Formula	Case	Functional	Remark	Smallest-magnitude principal component of A(²⁷Al) [MHz]	Principal ²⁷Al hyperfine coupling of second-largest magnitude [MHz]	Aluminum-27 A-tensor principal value with the largest magnitude [MHz]
α-alumina	substitutional N impurity at the O site adjacent to a substitutional C impurity at the O site, charge +1, spin 1, about C1 symmetry, nucleus: Al with 5 O at 1.86 to 1.99 Å and 1 C at 2.02 Å, 2.02 Å from the atom with the most spin	HSE06	the ground state is unsure; the isotropic part lacks core polarization	56.3	56.6	78.2